Computed values

Calculations on the trigonal La2O3(0001)/Ba3P14(011) heterojunction with r2SCAN+rVV10 with HSE06 band edges yield a valence band offset of La2O3 with respect to Ba3P14 of -1.10 eV and a conduction band offset of La2O3 with respect to Ba3P14 of 1.74 eV.